Computed values

compound & symmetry & system & measured & method & workfunction [eV] \\
\hline
wolfram & - & (001) surface slab, thickness of about 8 Å, with substitution of the outermost W by Ag & - & DFT-PBEsol & 4.39 \\
hcp nickel & P6$_3$/mmc, No. 194 & (10$\bar{1}$0) face, 8.5 Å thick layer & Ni (phase not stated): work function 5.15 eV (thermionic) & DFT-PBEsol & 5.12 \\
WRuO4 & Cmmm & (100) surface, 6.8 Å film & - & DFT-PBE & 5.60 \\
W2Ta & P-3m1 & (10-10) surface, 15.8 Å film & - & WC & 4.35 \\
RuPb2 & P42/mnm & (100) surface, 10.1 Å film & - & r2SCAN+SOC & 3.90 \\
WC-type niobium(III) nitride & - & (11$\bar{2}$0) face, 14.6 Å thick layer & NbN (phase not stated): work function 3.92 eV & DFT-PBEsol & 3.76 \\
TaTiN & Cmmm, No. 65 & (100) face, 14.0 Å thick layer & - & DFT-PBE & 3.47 \\
IrNiGe2 & Pmn21 & (100) surface, 3.6 Å film & - & DFT-PBE & 4.65 \\